In2NAs (R3m), (11-20) surface, 3.9 Å film by PW91 -> E_vac − E_VBM 5.21 eV
S1 Se1 Sn1 (Pm, no. 6), nanosheet, 1L by PBE+D3(BJ) -> E_vac − E_VBM 6.12 eV
Al6 As5 P1 (P31m, no. 157), (10-10) surface plane, thickness t = 12.1 Å by GGA-PBE -> E_vac − E_VBM 5.44 eV
Ge1 N4 Si2 (P21/m, no. 11), (010) surface plane, thickness t = 4.4 Å by DFT-LDA -> E_vac − E_VBM 6.16 eV
Pd1 Se1 Te1 (P3m1, no. 156), (11-20) surface plane, thickness t = 3.9 Å by GGA-PBEsol -> E_vac − E_VBM 4.27 eV
2H-Si0.5Ge0.5, (10-10) surface plane, d_slab = 6.8 Å, hydrogen termination by GGA-PBEsol -> E_vac − E_VBM 4.53 eV
1T-HfS2 (P-3m1), sheet, 2 layers by r2SCAN+D3(BJ) -> E_vac − E_VBM 6.68 eV
chalcopyrite CdGeAs2 (I-42d, no. 122), (110) surface plane, thickness t = 4.2 Å by HSE06+D3(BJ) -> E_vac − E_VBM 5.71 eV